Computed values

compound, space group, theory, remark, result
rhombohedral CoCu3Al3, "R3m, rhombohedral", HISS, doubtful, V/N 13.3 Å³ per atom
La2Zn3Hg5, C2, r2SCAN, -, electronic DOS in a window of about ±0.2 eV centered on the Fermi energy 0.462 states/eV per atom